Calculated properties

| Formula | System | Method | Wiberg bond index of the Ti–O bond to the leaving group | Intrinsic atomic orbital (IAO) charge on the Ti center [e] | IAO charge q(O) of the leaving atom [e] | Ti-O Wiberg bond order (forming bond) |
|---|---|---|---|---|---|---|
| first activated complex formed as H₂SO₄ splits the titanium–oxygen bond of Ti(OH)₃-OTi(OH)₃ (a cluster mimicking TiO₂) in aqueous solution | 3 further explicit waters, etchant at 1 mol/L, its parts already together, a path on which the metal first binds the new group; at this point: Ti-O forms | ωB97M-V/SMD//B3LYP-D4 | 0.59 | 1.54 | -0.78 | 0.04 |